{"formula": "Nb₆Mo₅Al", "sg": "C2/m, no. 12", "xc": "LDA", "electronic density of states near the Fermi level (within about 0.4 eV) [states/eV per atom]": 0.664}